Au1 Br1 H3 N1 (P2₁/m, monoclinic) by r2SCAN+D4 → static permittivity 5